First-principles data

a-In2O3, O atom (bonded to 3 In at 2.03 to 2.12 Å), defect-free quenched configuration #6 / r2SCAN with semicore states (remark: such values missed their lab check; a learned potential made the glass) / electric quadrupole coupling constant C_Q of the O-17 nucleus: 5.61 MHz
baddeleyite-type hafnium oxide, defect pair of a Hf monovacancy and O-site S, charge -1, spin 1/2, on the O site with 3 Hf at a mean 2.08 Å, about C1 symmetry, nucleus: O with 3 Hf at 2.06 to 2.11 Å, 3.11 Å from the atom with the most spin / r2SCAN on HSE06 geometries (remark: this charge is never the stable one) / ¹⁷O CQ: 0.62 MHz / net unpaired spin inside the atomic Voronoi polyhedron: 0.041 electrons